Computed values

Crystal & Space group & System & Method & Remark & Result \\
\hline
wurtzite GaN & P63mc & Hg on Ga's site, net spin 1 μB at charge 0 and 0 μB at charge -1 & HISS & from an extrapolated curve; such barriers missed their lab check, and real ones can be far lower & classical thermal barrier for hole capture from the 1D configuration-coordinate model, starting charge state -1 0.16 eV \\
monoclinic hafnium oxide & - & hafnium-site mercury (HgHf), total spin moment of 0 μB in the +2 charge state and 1 μB in the +1 charge state & DD-r2SCAN & the host also self-traps holes; such barriers missed their lab check, and real ones can be far lower & classical thermal barrier for hole capture from the 1D configuration-coordinate model, starting charge state +1 0.01 eV; Marcus barrier for hole capture in charge state +1 0.00 eV \\
alpha-quartz silica & P3$_2$21, no. 154 & complex of silicon-site magnesium and hydrogen at an interstitial site ($\mathrm{Mg_{Si}}$–$\mathrm{H_{i}}$), total spin moment of 1 μB in the 0 charge state and 0 μB in the -1 charge state & r2SCAN & from an extrapolated curve; such barriers missed their lab check, and real ones can be far lower & classical thermal barrier for hole capture from the 1D configuration-coordinate model, starting charge state -1 0.18 eV \\
sapphire (alumina) & - & carbon at an interstitial site ($\mathrm{C_{i}}$), spin state with total moment 0 μB for defect charge +4 and 1 μB for defect charge +3, metastable form of the defect at charge +3 & DD-r2SCAN & the same atoms are lower as another defect; an unsure charge correction; from an extrapolated curve; such barriers missed their lab check, and real ones can be far lower & classical electron trapping barrier from configuration-coordinate potential energy curves, defect charge +4 before capture 0.18 eV; Marcus-theory energy barrier to electron capture, initial charge +4 0.14 eV \\
silicon-I & - & substitutional cobalt (CoSi), total spin moment of 2 μB in the -1 charge state and 3 μB in the -2 charge state & HISS & such barriers missed their lab check, and real ones can be far lower & classical electron trapping barrier from configuration-coordinate potential energy curves, defect charge -1 before capture 0.15 eV; Marcus-theory energy barrier to electron capture, initial charge -1 0.14 eV; Marcus barrier for hole capture in charge state -2 1.94 eV \\
4H-silicon carbide & - & silicon-site copper (CuSi), at the h site of Si, total magnetic moment 3 μ_B for q = 0 and 2 μ_B for q = -1 & r2SCAN & from an extrapolated curve; such barriers missed their lab check, and real ones can be far lower & classical electron trapping barrier from configuration-coordinate potential energy curves, defect charge 0 before capture 1.81 eV \\
InGaZnO$_4$ (IGZO) & P2/m, no. 10 & complex of a gallium monovacancy and hydrogen at an interstitial site ($\mathrm{V_{Ga}}$–$\mathrm{H_{i}}$), cation-ordered cell, M = 1 μB at charge +1, M = 0 μB at charge 0 & HISS & one charge is never the lowest (negative U); such barriers missed their lab check, and real ones can be far lower & classical electron trapping barrier from configuration-coordinate potential energy curves, defect charge +1 before capture 0.03 eV; Marcus-theory energy barrier to electron capture, initial charge +1 0.04 eV; Marcus barrier for hole capture in charge state 0 0.02 eV \\
bixbyite indium oxide & - & oxygen-site sulfur (SO), total spin moment of 0 μB in the +2 charge state and 1 μB in the +1 charge state & r2SCAN & one charge is never the lowest (negative U); the host also self-traps holes; such barriers missed their lab check, and real ones can be far lower & classical thermal barrier for hole capture from the 1D configuration-coordinate model, starting charge state +1 0.17 eV \\
β-silicon nitride & - & silicon monovacancy (VSi), total spin moment of 0 μB in the -2 charge state and 1 μB in the -3 charge state & HSE06 & a lower electronic state was found; one vibration describes it poorly; such barriers missed their lab check, and real ones can be far lower & classical electron trapping barrier from configuration-coordinate potential energy curves, defect charge -2 before capture 0.03 eV; Marcus-theory energy barrier to electron capture, initial charge -2 0.00 eV \\
ZB gallium arsenide & - & iridium at an interstitial site ($\mathrm{Ir_{i}}$), total spin moment of 1 μB in the +2 charge state and 2 μB in the +1 charge state & HISS & the spin is unsure; from an extrapolated curve; such barriers missed their lab check, and real ones can be far lower & classical thermal barrier for hole capture from the 1D configuration-coordinate model, starting charge state +1 0.00 eV \\
β-gallium oxide & - & gallium-site nickel (NiGa), Ga site surrounded by 6 O atoms averaging 2.00 Å away, m$_{tot}$(q = 0) = 1 μB, m$_{tot}$(q = -1) = 2 μB & r2SCAN & the host also self-traps holes; from an extrapolated curve; such barriers missed their lab check, and real ones can be far lower & classical thermal barrier for hole capture from the 1D configuration-coordinate model, starting charge state -1 0.08 eV \\